Simulation summary

Atomic I_ads on the (0001) face of hexagonal Ru [P6$_{3}$/mmc, hexagonal] (unreconstructed stepped (01$\bar{1}$9) slab, B-type steps (close-packed, triangular microfacet) alternating with A-type, terraces 10.5 Å wide on average, I adatom on an hcp site at the centre of the terrace, 3-fold coordinated by terrace Ru, 8.1 Å of step per adatom) was studied in r2SCAN+rVV10 on rescaled PBEsol geometries (remark: not checked against measurements), where its energy relative to the most stable terrace site equals 0.06 eV. Atomic O_ads on the (100) face of cubic TiN [Fm$\bar{3}$m, cubic] (unreconstructed vicinal (501) surface, steps along [010], 10.5 Å terraces, one O per 8.4 Å of step, O at the step bonded to 1 step-foot Ti and 1 step-edge Ti) was studied in r2SCAN+rVV10 on rescaled PBEsol geometries (remark: not checked against measurements; a single point with large forces left, so relaxing it would change the energy), where its energy relative to the most stable terrace site equals -1.55 eV. Within r2SCAN+rVV10 on rescaled PBEsol geometries, adsorbed atomic C on the (111) surface of Rh [Fm-3m] (unreconstructed, with the B step (close-packed, with a triangular microfacet), on the vicinal (332) surface with terraces 12.3 Å wide, one C per 8.0 Å of step, with C at the step, bonded to 1 Rh of the step's edge, 1 Rh of the terrace and 2 Rh of the step's foot) (remark: not checked against measurements; run without spin, though the metal is nearly magnetic) is found to have an energy relative to the most stable terrace site of -0.30 eV. Atomic N_ads on the (110) face of cubic NiAl [Pm$\bar{3}$m, cubic] (vicinal (5 4 $\bar{1}$), unreconstructed, [1$\bar{1}$1] step direction, terrace width 10.5 Å, N in the middle of the terrace (2 Al + 2 Ni of the terrace), 9.9 Å of step per N) was studied in DFT (PBEsol) (remark: not checked against measurements), where its energy relative to the most stable terrace site equals 0.14 eV. Atomic Si_ads on the (111) face of cubic Cu [Fm$\bar{3}$m, cubic] (Si* on the hcp site in the middle of the terrace (CN = 3 to terrace Cu), one adsorbate per 7.6 Å step length, non-reconstructed (332) vicinal slab, 11.7 Å terraces, close-packed B-step with a triangular microfacet) was studied in RPBE on rescaled PBEsol geometries (remark: not checked against measurements), where its energy relative to the most stable terrace site equals 0.04 eV.